According to r²SCAN + SOC, Cs₂In₃ [I4/mmm, No. 139] (r²SCAN geometry) (remark: its Fermi surface is small, so slight doping could change this greatly; it has a gap, or nearly one, in some functional, so may be no metal) has an average Fermi velocity of 4.05 ×10⁵ m/s.
According to LDA, rutile TiO2 with 2 La for Ti and 1 O vacancy in 8 formula units (lowest arrangement found, (101) film clamped to the lattice of SnO2, space group P1, the ideal rutile cell's axes) (remark: the same calculation in PBEsol on the r2SCAN+rVV10 structure missed its lab check; the rutile cell is probably only metastable; the rutile cell is partly reconstructed; for one orientation of the dopants) has an ε∞,aa of 5.20, a high-frequency relative permittivity ε∞ in the b direction of 5.08 and a high-frequency relative permittivity parallel to the c axis of 5.55.